Simulation summary

With r2SCAN on r2SCAN+rVV10 geometries, we obtain for a surface Al atom (bonded to 5 O; 1.5 Å below the adsorbate-free surface's top heavy atom) beside intact adsorbed MoF6 on clean (0001) face of Al₂O₃ in the alpha phase (θ = 0.73 nm⁻²) (remark: partly dissociated, with a bond stretched by over 18%; at best metastable, as a reacted form is lower; a bond of the surface opens) a ground-state QTAIM charge of Al of 2.50 e and a QTAIM charge of Al in the presence of the core hole, including the hole's charge of 2.95 e.

With r2SCAN on r2SCAN+rVV10 geometries, we obtain for a surface Al atom (bonded to 3 N, and to N of the adsorbate; 0.1 Å above the adsorbate-free surface's top heavy atom) beside the adsorbed product of the step SiMe3(NMe2) → SiMe3* + NMe2* on bare, unpassivated (101̄0) AlN (θ = 1.08 nm⁻²) (remark: the product may have lower forms) a ground-state QTAIM charge of Al of 2.41 e and a QTAIM charge of Al in the presence of the core hole, including the hole's charge of 2.71 e.

Calculations on a surface Al atom (bonded to 6 Ni and 3 Al, and to S of the adsorbate; 0.1 Å above the adsorbate-free surface's top heavy atom) beside intact adsorbed COS on bare NiAl(110) (coverage 1.08 per nm²) with r2SCAN on r2SCAN+rVV10 geometries (remark: at best metastable, as a reacted form is lower) yield a ground-state QTAIM charge of Al of 1.78 e and a QTAIM charge of Al in the presence of the core hole, including the hole's charge of 0.36 e.

Calculations on a surface Al atom (bonded to 6 Ru and 4 Al, and to C of the adsorbate; level with the adsorbate-free surface's top heavy atom) beside reacted ZnMe2 (split into CH3Zn (on Ru) and CH3 (on Al and Ru)) on bare RuAl(110) (coverage 1.00 per nm²) with r2SCAN on r2SCAN+rVV10 geometries (remark: other products may be lower) yield a ground-state QTAIM charge of Al of 1.91 e and a QTAIM charge of Al in the presence of the core hole, including the hole's charge of 0.51 e.